Task: estimate the r2SCAN+rVV10 result for intermetallic PdMg4 [Ccce, orthorhombic].
Answer: density of states N(E) averaged over approximately EF ± 0.2 eV 0.368 states/eV per atom

Q: What does PBEsol give for YAu2Tl [Fm-3m] (at 0.5 GPa)?
A: The density of states N(E) averaged over approximately EF ± 0.2 eV is 0.423 states/eV per atom and the average vF is 8.793 10⁵ m/s.